| crystal | case | method | remark | result |
|---|---|---|---|---|
| the reaction Cu(hfac)2(g) + 3 Al(C2H5)3(g) → CuAl(s) + 2 Al(C2H5)2(hfac)(g) + 5 C2H4(g) + 5/2 H2(g) | hfac: hexafluoroacetylacetonate | ωB97M-V with measured sublimation enthalpies and rev-vdW-DF2's formation energy of the solid | this method missed its lab check | reaction enthalpy at 298 K -1.17 eV |
| hydroxylated m-HfO2(001) with 7.6 bridging OH/nm² | band of the O-H stretch of hydrogen-bonded OH bonded to two Hf (one mode per cell) at the reacting site after the step O-H* + O-MoO2Cl* → (O)2MoO2* + HCl (earlier: MoO2Cl2 binds at O-H and loses Cl as HCl), 1.1 nm² supercell | rev-vdW-DF2 | the product may have lower forms | average bond length for the stretching mode 1.020 Å |
| hydroxylated monoclinic ZrO2(-111) carrying 2.3 on-top (terminal) OH, 2.3 bridging OH and 2.3 H2O per square nanometre | etch step HBr(g) → Br (on 1 Zr) + H (on 1 O) (HBr splitting its H-Br bond, starting over Zr and O), 1.33 nm² supercell | rev-vdW-DF2//r2SCAN+rVV10 | not checked against measurements | E_ads of the reactant (negative if bound) -0.37 eV; reaction energy from separated reactants to product -1.40 eV; reaction energy of the same dissociation, from separated reactants to the lowest product found (bonding may differ from the equation) -1.46 eV |
| gas-phase dissociative ionization e⁻ + Hnacnac → CH3NHC(CH2)CHC(CH3)NCH3⁺ (rearranged) + H + 2 e⁻ | parent molecule: N,N'-dimethyl-2,4-pentanediimine (enamine) | CCSD(T)//ωB97X-D3(BJ) | - | thermochemical threshold at 0 K 10.40 eV |
| amorphous InZnO_x (In/Zn = 1/1) | Zn atom (bonded to 4 O; 3.52 Å from the defect) at an O vacancy with one H 4.6 Å away (charge -1; as H on metal; the missing O was bonded to 3 In and 1 Zn; the metals nearest to the vacant site are In at 1.7 Å, In at 2.3 Å, In at 2.5 Å, In at 2.5 Å and Zn at 3.5 Å) | LAK on r2SCAN geometries | such values missed their lab check; a learned potential made the glass; it may ionize in a larger cell; metals trap two of the electrons, and in HSE06 such forms are almost never as stable as charge +1 | C_Q(⁶⁷Zn) 25.1 MHz |
| bare InP(110) slab | etch step *PH + HF(g) → F (on 1 In) + *PH-H (HF splitting its H-F bond; once the site has reacted with 1 HF), 1.47 nm² supercell | r2SCAN+rVV10 | - | shift in the cell's outward dipole moment in the adsorbed-product state, referenced to the surface before the step -0.01 e Å |
| W(110)/wz-Al0.67Sc0.33N(0001)/W(110) heterostructure under short-circuit conditions | 8 cation planes thick, ordered alloy with zigzag chains of the rarer cation, bcc W strained to fit the film, abrupt single-domain model, with 1 N added for each outermost cation at its top interface, polarized toward the top interface | r2SCAN+rVV10 | not checked against measurements | shift in the top-electrode electron injection barrier, referenced to the stoichiometric interface 0.43 eV |
| hydroxyl-covered (0001) face of alpha-Al2O3 with 15.3 bridged OH groups/nm² | band of the O-H stretch of weakly hydrogen-bonded OH bonded to two Al (2 modes per cell) at the reacting site before the step O-H* + O-HfCl3* → (O)2HfCl2* + HCl (earlier: HfCl4 binds at O-H and loses Cl as HCl), 1.4 nm² supercell | rev-vdW-DF2 | such values missed their lab check in r2SCAN+rVV10 | harmonic vibrational frequency (intensity-weighted average) 3581 cm⁻¹ |